DFT results

Within PBEsol on r2SCAN+rVV10 geometries, rutile-structured TiO2 ((101) film at +0.5% biaxial strain, space group P1, the ideal rutile cell's axes) (remark: this method missed its lab check; its symmetry isn't settled) is found to have an a-axis high-frequency permittivity ε∞ of 7.35, an ε∞ along b of 7.36 and an ε^∞_cc of 8.88.